Relaxed structures from a DFT study of Pb on Si's site at the 90° Shockley partial in Si (Fd-3m)

They can include metastable forms and reference structures, such as a clean host or a free molecule. Learned potentials proposed many of the starting structures, and made any amorphous part.

The defect in the dipole's cell (PbSi575), relaxed in r2SCAN:
576
Lattice="18.8433 -18.9121 -0.0004 21.0148 18.9121 -0.0003 0 0 15.3992" pbc="T T T"
Si 23.083 -12.991 0.045
Si 18.671 -12.2 0.041
Si 25.256 -12.159 0.036
Si 11.93 -9.844 0.034
Si 14.169 -9.045 0.001
Si 9.705 -5.781 0.048
Si 30.72 5.802 0.047
Si 28.494 9.868 0.032
Si 15.174 12.161 0.033
Si 21.753 12.215 0.041
Si 17.344 13.001 0.043
Si 21.006 -16.149 0.105
Si 16.555 -15.347 0.095
Si 16.456 -12.987 0.05
Si 7.474 -6.647 0.053
Si 9.694 -3.367 0.069
Si 31.808 -2.926 0.109
Si 5.065 -2.744 0.112
Si 35.358 2.759 0.109
Si 8.646 2.898 0.129
Si 30.731 3.384 0.066
Si 4.339 3.57 0.104
Si 32.95 6.669 0.053
Si 23.967 13.005 0.05
Si 17.244 15.354 0.1
Si 23.868 15.364 0.096
Si 19.419 16.163 0.104
Si 37.942 -0.392 0.197
Si 2.48 0.406 0.198
Si 4.737 -0.389 0.264
Si 35.682 0.401 0.261
Si 31.417 -0.639 0.471
Si 9.088 0.62 0.534
Si 29.168 -0.707 1.231
Si 11.357 0.628 1.423
Si 15.739 -0.396 1.688
Si 22.376 -0.382 1.733
Si 18 0.395 1.75
Si 24.627 0.411 1.674
Si 26.374 -5.923 1.839
Si 26.436 -3.582 1.795
Si 13.147 -3.47 1.823
Si 19.894 -3.542 1.822
Si 28.667 -2.935 1.752
Si 15.447 -2.74 1.817
Si 22.128 -2.736 1.81
Si 18.285 2.744 1.812
Si 24.981 2.756 1.828
Si 11.776 2.909 1.783
Si 27.278 3.535 1.816
Si 13.991 3.593 1.8
Si 20.522 3.551 1.824
Si 14.055 5.93 1.841
Si 15.294 -9.835 1.93
Si 21.947 -9.844 1.917
Si 28.522 -9.799 1.863
Si 17.526 -9.054 1.917
Si 24.144 -9.038 1.905
Si 30.742 -6.796 1.858
Si 17.557 -6.691 1.874
Si 24.166 -6.694 1.863
Si 19.789 -5.902 1.864
Si 13.085 -5.849 1.879
Si 20.632 5.911 1.865
Si 27.331 5.905 1.862
Si 16.261 6.7 1.863
Si 22.864 6.705 1.875
Si 9.687 6.797 1.859
Si 16.284 9.043 1.905
Si 22.898 9.068 1.917
Si 11.907 9.801 1.863
Si 18.479 9.854 1.916
Si 25.128 9.857 1.93
Si 17.694 -16.14 2.028
Si 19.891 -15.347 2.022
Si 13.092 -13.011 1.984
Si 19.786 -12.992 1.972
Si 15.319 -12.206 1.969
Si 21.984 -12.198 1.963
Si 10.817 -9.014 1.96
Si 10.827 -6.612 1.961
Si 32.923 -5.995 1.965
Si 6.317 -5.88 1.984
Si 32.87 -3.666 2.037
Si 6.243 -3.509 2.023
Si 34.991 -2.757 2.036
Si 8.464 -2.645 2.031
Si 31.956 2.662 2.027
Si 5.437 2.771 2.039
Si 34.179 3.525 2.02
Si 7.566 3.662 2.041
Si 7.508 5.992 1.967
Si 29.6 6.646 1.957
Si 29.611 9.048 1.958
Si 18.442 12.208 1.962
Si 25.105 12.227 1.969
Si 20.638 13.005 1.972
Si 20.533 15.361 2.021
Si 22.729 16.156 2.028
Si 1.409 -0.396 2.115
Si 39.016 0.412 2.113
Si 34.61 -0.411 2.212
Si 5.804 0.424 2.213
Si 8.084 -0.308 2.394
Si 32.319 0.315 2.383
Si 12.371 -0.303 3.418
Pb 28.029 0.343 3.371
Si 25.534 -0.468 3.611
Si 14.665 0.405 3.588
Si 29.655 -3.746 3.73
Si 23.169 -3.564 3.741
Si 16.552 -3.536 3.748
Si 25.384 -2.797 3.72
Si 18.812 -2.75 3.745
Si 12.023 -2.644 3.74
Si 19.076 -0.398 3.682
Si 21.329 0.41 3.683
Si 14.998 2.747 3.717
Si 21.608 2.761 3.746
Si 17.221 3.538 3.741
Si 10.773 3.757 3.734
Si 18.634 -9.846 3.848
Si 25.227 -9.824 3.835
Si 20.847 -9.058 3.837
Si 27.424 -9.049 3.789
Si 14.201 -6.657 3.809
Si 20.871 -6.704 3.794
Si 27.428 -6.728 3.77
Si 29.648 -6.053 3.769
Si 16.455 -5.897 3.794
Si 23.082 -5.911 3.784
Si 28.444 2.896 3.769
Si 23.868 3.555 3.75
Si 17.326 5.894 3.783
Si 23.972 5.918 3.796
Si 10.78 6.061 3.771
Si 13 6.735 3.77
Si 19.54 6.7 3.794
Si 26.225 6.69 3.81
Si 13.005 9.054 3.79
Si 19.573 9.058 3.836
Si 15.202 9.829 3.836
Si 21.786 9.854 3.848
Si 16.554 -15.347 3.944
Si 16.454 -12.988 3.9
Si 23.083 -12.99 3.895
Si 18.669 -12.204 3.891
Si 25.256 -12.157 3.886
Si 11.941 -9.824 3.885
Si 14.177 -9.034 3.851
Si 7.474 -6.648 3.904
Si 9.705 -5.781 3.899
Si 9.694 -3.366 3.919
Si 30.777 3.455 3.924
Si 30.744 5.851 3.899
Si 32.969 6.698 3.904
Si 26.253 9.069 3.851
Si 28.494 9.866 3.884
Si 15.173 12.161 3.886
Si 21.754 12.215 3.89
Si 17.343 13.002 3.893
Si 23.967 13.005 3.9
Si 23.869 15.364 3.945
Si 21.006 -16.149 3.955
Si 31.786 -2.899 3.973
Si 5.065 -2.744 3.961
Si 37.946 -0.39 4.043
Si 2.479 0.406 4.047
Si 35.358 2.761 3.958
Si 8.646 2.898 3.978
Si 4.339 3.57 3.953
Si 17.243 15.355 3.952
Si 19.418 16.164 3.954
Si 4.737 -0.389 4.113
Si 35.69 0.406 4.106
Si 31.359 -0.627 4.401
Si 9.088 0.62 4.384
Si 11.357 0.628 5.272
Si 29.161 -0.698 5.432
Si 15.739 -0.396 5.538
Si 22.375 -0.385 5.621
Si 18 0.395 5.601
Si 24.622 0.411 5.576
Si 11.776 2.909 5.632
Si 13.991 3.593 5.65
Si 28.521 -9.799 5.712
Si 30.74 -6.793 5.708
Si 17.557 -6.69 5.725
Si 24.162 -6.699 5.715
Si 19.79 -5.902 5.716
Si 26.369 -5.931 5.693
Si 13.085 -5.849 5.73
Si 26.428 -3.593 5.657
Si 13.147 -3.47 5.673
Si 19.894 -3.543 5.677
Si 28.656 -2.948 5.657
Si 15.448 -2.741 5.667
Si 22.129 -2.739 5.667
Si 18.286 2.743 5.663
Si 24.974 2.758 5.665
Si 27.268 3.541 5.706
Si 20.522 3.551 5.675
Si 14.055 5.93 5.69
Si 20.632 5.911 5.715
Si 16.261 6.7 5.713
Si 22.864 6.705 5.726
Si 9.687 6.797 5.708
Si 11.906 9.804 5.711
Si 13.096 -13.006 5.835
Si 19.785 -12.992 5.822
Si 15.322 -12.203 5.821
Si 21.983 -12.199 5.814
Si 15.296 -9.833 5.781
Si 21.945 -9.846 5.767
Si 17.527 -9.053 5.768
Si 10.817 -9.014 5.812
Si 24.142 -9.041 5.757
Si 10.827 -6.611 5.813
Si 32.919 -5.987 5.815
Si 6.317 -5.88 5.834
Si 27.331 5.908 5.751
Si 7.508 5.993 5.817
Si 29.6 6.649 5.816
Si 16.284 9.043 5.755
Si 29.611 9.05 5.813
Si 22.899 9.068 5.768
Si 18.479 9.854 5.766
Si 25.128 9.857 5.782
Si 18.442 12.208 5.811
Si 25.105 12.227 5.819
Si 20.639 13.006 5.821
Si 17.694 -16.14 5.877
Si 19.891 -15.347 5.871
Si 32.86 -3.656 5.889
Si 6.244 -3.509 5.873
Si 34.987 -2.755 5.886
Si 8.464 -2.645 5.88
Si 31.97 2.674 5.884
Si 5.437 2.771 5.888
Si 34.189 3.533 5.874
Si 7.566 3.662 5.89
Si 20.534 15.362 5.87
Si 22.73 16.156 5.878
Si 1.409 -0.396 5.965
Si 39.016 0.412 5.963
Si 34.638 -0.403 6.062
Si 5.804 0.424 6.062
Si 8.084 -0.308 6.243
Si 32.364 0.333 6.238
Si 12.37 -0.303 7.268
Si 28.053 0.313 7.297
Si 25.752 -0.398 7.443
Si 14.664 0.404 7.438
Si 19.063 -0.4 7.539
Si 21.31 0.411 7.547
Si 27.422 -9.056 7.641
Si 20.884 -6.69 7.645
Si 27.424 -6.738 7.622
Si 29.65 -6.085 7.634
Si 16.451 -5.901 7.645
Si 23.099 -5.888 7.635
Si 29.655 -3.788 7.601
Si 16.547 -3.539 7.599
Si 23.2 -3.531 7.594
Si 18.808 -2.752 7.598
Si 25.422 -2.742 7.572
Si 12.023 -2.644 7.59
Si 14.998 2.746 7.566
Si 28.404 2.662 7.593
Si 21.607 2.761 7.597
Si 17.22 3.537 7.591
Si 23.872 3.553 7.6
Si 10.773 3.757 7.583
Si 17.327 5.893 7.632
Si 23.97 5.918 7.647
Si 10.78 6.061 7.621
Si 13 6.735 7.618
Si 19.54 6.7 7.644
Si 13.004 9.055 7.638
Si 23.082 -12.992 7.745
Si 18.673 -12.199 7.742
Si 25.255 -12.16 7.736
Si 11.93 -9.842 7.735
Si 18.639 -9.84 7.698
Si 25.225 -9.828 7.686
Si 14.169 -9.044 7.702
Si 20.854 -9.048 7.687
Si 14.197 -6.664 7.659
Si 9.705 -5.781 7.75
Si 30.721 5.806 7.749
Si 26.218 6.706 7.674
Si 19.573 9.058 7.685
Si 26.25 9.08 7.709
Si 15.201 9.83 7.684
Si 21.786 9.854 7.697
Si 28.494 9.869 7.738
Si 15.172 12.163 7.733
Si 21.754 12.214 7.74
Si 17.343 13.002 7.742
Si 23.968 13.005 7.75
Si 21.006 -16.149 7.804
Si 16.559 -15.345 7.796
Si 16.458 -12.985 7.751
Si 7.474 -6.646 7.755
Si 9.694 -3.366 7.77
Si 31.77 -2.892 7.821
Si 5.066 -2.744 7.811
Si 35.364 2.762 7.811
Si 8.646 2.898 7.828
Si 30.733 3.389 7.77
Si 4.339 3.569 7.803
Si 32.952 6.671 7.754
Si 17.244 15.355 7.798
Si 23.87 15.364 7.794
Si 19.42 16.164 7.803
Si 37.953 -0.39 7.898
Si 2.482 0.406 7.896
Si 4.738 -0.389 7.963
Si 35.699 0.406 7.964
Si 31.333 -0.608 8.214
Si 9.087 0.62 8.233
Si 29.067 -0.618 9.139
Si 11.355 0.628 9.122
Si 15.734 -0.396 9.391
Si 24.674 0.406 9.391
Si 26.372 -5.926 9.542
Si 26.435 -3.587 9.503
Si 13.145 -3.472 9.524
Si 19.899 -3.541 9.525
Si 28.652 -2.905 9.485
Si 15.445 -2.742 9.518
Si 22.135 -2.735 9.515
Si 22.409 -0.385 9.451
Si 17.994 0.395 9.456
Si 18.284 2.744 9.513
Si 24.974 2.752 9.518
Si 11.775 2.908 9.482
Si 27.276 3.487 9.525
Si 13.991 3.591 9.498
Si 20.521 3.552 9.526
Si 14.056 5.928 9.537
Si 15.294 -9.836 9.631
Si 21.948 -9.843 9.617
Si 28.522 -9.803 9.563
Si 17.526 -9.053 9.618
Si 24.144 -9.037 9.606
Si 30.747 -6.808 9.566
Si 17.559 -6.69 9.575
Si 24.166 -6.694 9.564
Si 13.083 -5.852 9.58
Si 19.792 -5.9 9.566
Si 20.63 5.911 9.566
Si 27.338 5.87 9.58
Si 16.261 6.698 9.561
Si 22.863 6.704 9.577
Si 9.687 6.794 9.559
Si 16.285 9.041 9.601
Si 22.897 9.068 9.619
Si 11.91 9.792 9.567
Si 18.479 9.853 9.614
Si 25.125 9.863 9.636
Si 17.698 -16.139 9.728
Si 19.894 -15.346 9.722
Si 13.092 -13.014 9.684
Si 19.787 -12.991 9.673
Si 15.319 -12.206 9.67
Si 21.985 -12.197 9.664
Si 10.814 -9.02 9.661
Si 10.826 -6.616 9.662
Si 32.92 -5.987 9.662
Si 6.316 -5.879 9.685
Si 32.859 -3.653 9.731
Si 6.243 -3.508 9.723
Si 34.989 -2.76 9.733
Si 8.464 -2.645 9.731
Si 31.961 2.658 9.729
Si 5.437 2.77 9.739
Si 34.182 3.525 9.721
Si 7.566 3.66 9.741
Si 7.507 5.991 9.667
Si 29.597 6.635 9.662
Si 29.609 9.04 9.661
Si 18.444 12.207 9.659
Si 25.103 12.231 9.672
Si 20.64 13.005 9.67
Si 20.537 15.361 9.718
Si 22.732 16.157 9.726
Si 1.415 -0.395 9.815
Si 39.025 0.414 9.813
Si 34.624 -0.412 9.905
Si 5.803 0.424 9.913
Si 8.083 -0.308 10.093
Si 32.341 0.316 10.075
Si 12.366 -0.304 11.117
Si 28.043 0.314 11.109
Si 25.749 -0.395 11.293
Si 14.657 0.405 11.287
Si 29.654 -3.755 11.434
Si 16.549 -3.539 11.448
Si 23.204 -3.529 11.443
Si 18.811 -2.75 11.445
Si 25.427 -2.739 11.42
Si 12.021 -2.645 11.44
Si 19.078 -0.399 11.382
Si 21.335 0.409 11.383
Si 14.996 2.747 11.416
Si 28.398 2.657 11.443
Si 21.609 2.761 11.446
Si 17.219 3.539 11.441
Si 10.773 3.755 11.433
Si 18.639 -9.84 11.548
Si 25.227 -9.825 11.535
Si 27.424 -9.052 11.49
Si 20.854 -9.047 11.537
Si 14.197 -6.665 11.509
Si 20.885 -6.689 11.495
Si 27.428 -6.733 11.47
Si 29.648 -6.061 11.471
Si 16.451 -5.901 11.494
Si 23.1 -5.886 11.484
Si 23.872 3.55 11.45
Si 17.324 5.894 11.482
Si 23.971 5.913 11.495
Si 10.781 6.059 11.471
Si 13.002 6.726 11.469
Si 19.538 6.701 11.494
Si 26.225 6.682 11.509
Si 13.01 9.042 11.488
Si 19.571 9.059 11.535
Si 15.204 9.825 11.53
Si 21.785 9.855 11.548
Si 16.557 -15.345 11.644
Si 16.457 -12.986 11.6
Si 23.083 -12.99 11.595
Si 18.672 -12.199 11.591
Si 25.256 -12.158 11.586
Si 11.929 -9.846 11.584
Si 14.169 -9.046 11.551
Si 7.473 -6.65 11.604
Si 9.704 -5.784 11.599
Si 9.692 -3.368 11.619
Si 30.73 3.381 11.617
Si 30.718 5.799 11.598
Si 32.949 6.667 11.603
Si 26.253 9.065 11.551
Si 28.493 9.864 11.585
Si 15.177 12.157 11.576
Si 21.753 12.215 11.59
Si 17.347 12.999 11.59
Si 23.965 13.01 11.6
Si 17.25 15.351 11.644
Si 23.868 15.367 11.645
Si 21.007 -16.149 11.655
Si 31.781 -2.895 11.671
Si 5.065 -2.743 11.661
Si 37.954 -0.391 11.74
Si 2.481 0.407 11.749
Si 35.361 2.76 11.657
Si 8.646 2.897 11.678
Si 4.34 3.57 11.653
Si 19.423 16.163 11.65
Si 4.738 -0.388 11.815
Si 35.7 0.404 11.8
Si 31.339 -0.613 12.062
Si 9.087 0.62 12.084
Si 29.065 -0.617 12.945
Si 11.355 0.628 12.973
Si 15.734 -0.396 13.234
Si 24.676 0.406 13.246
Si 28.657 -2.901 13.333
Si 22.41 -0.385 13.302
Si 17.992 0.396 13.294
Si 11.775 2.908 13.333
Si 28.523 -9.802 13.412
Si 30.749 -6.809 13.397
Si 17.559 -6.69 13.424
Si 24.167 -6.692 13.413
Si 13.083 -5.852 13.429
Si 19.792 -5.9 13.415
Si 26.374 -5.924 13.39
Si 26.44 -3.585 13.351
Si 13.145 -3.472 13.372
Si 19.898 -3.54 13.374
Si 15.445 -2.742 13.365
Si 22.135 -2.734 13.363
Si 18.285 2.744 13.361
Si 24.975 2.753 13.37
Si 27.276 3.488 13.378
Si 13.991 3.591 13.351
Si 20.522 3.552 13.374
Si 14.056 5.928 13.391
Si 20.63 5.911 13.413
Si 27.338 5.871 13.43
Si 16.261 6.699 13.413
Si 22.863 6.703 13.424
Si 9.687 6.795 13.408
Si 11.911 9.791 13.407
Si 13.093 -13.013 13.533
Si 19.786 -12.991 13.522
Si 15.319 -12.206 13.519
Si 21.984 -12.197 13.513
Si 15.295 -9.836 13.48
Si 21.948 -9.842 13.466
Si 17.526 -9.053 13.467
Si 10.814 -9.021 13.51
Si 24.145 -9.036 13.455
Si 10.825 -6.617 13.511
Si 32.927 -6.001 13.505
Si 6.316 -5.879 13.533
Si 7.508 5.991 13.517
Si 29.596 6.634 13.51
Si 16.284 9.043 13.454
Si 29.609 9.039 13.51
Si 22.897 9.068 13.467
Si 18.479 9.854 13.466
Si 25.125 9.862 13.475
Si 18.442 12.208 13.511
Si 25.103 12.23 13.516
Si 20.639 13.006 13.521
Si 17.694 -16.14 13.578
Si 19.891 -15.347 13.572
Si 32.877 -3.672 13.57
Si 6.243 -3.508 13.573
Si 34.998 -2.764 13.577
Si 8.464 -2.645 13.58
Si 31.963 2.66 13.576
Si 5.437 2.77 13.589
Si 34.183 3.526 13.57
Si 7.566 3.661 13.591
Si 20.534 15.361 13.57
Si 22.73 16.157 13.578
Si 1.408 -0.396 13.666
Si 34.641 -0.414 13.743
Si 39.014 0.412 13.665
Si 5.804 0.424 13.763
Si 8.083 -0.309 13.944
Si 32.371 0.321 13.9
Si 28.048 0.32 14.919
Si 12.371 -0.304 14.967
Si 25.751 -0.398 15.148
Si 14.664 0.404 15.138
Si 19.062 -0.399 15.223
Si 21.309 0.412 15.218
Si 27.424 -9.053 15.339
Si 20.885 -6.69 15.344
Si 27.43 -6.733 15.318
Si 29.657 -6.081 15.308
Si 16.45 -5.901 15.343
Si 23.1 -5.887 15.333
Si 29.676 -3.783 15.263
Si 16.547 -3.539 15.296
Si 23.2 -3.53 15.291
Si 18.807 -2.751 15.292
Si 25.423 -2.741 15.264
Si 12.023 -2.644 15.289
Si 14.998 2.746 15.267
Si 28.403 2.659 15.295
Si 21.608 2.761 15.295
Si 17.22 3.538 15.29
Si 23.875 3.55 15.303
Si 10.773 3.757 15.284
Si 17.326 5.894 15.333
Si 23.971 5.916 15.344
Si 10.78 6.061 15.321
Si 13 6.734 15.32
Si 19.54 6.7 15.344
Si 26.218 6.705 15.346
Si 13.005 9.053 15.339
Si 18.639 -9.84 15.397
Si 25.227 -9.826 15.384
Si 20.854 -9.048 15.386
Si 14.196 -6.665 15.358
Si 19.572 9.059 15.386
Si 26.25 9.079 15.393
Si 15.202 9.828 15.384
Si 21.786 9.854 15.397
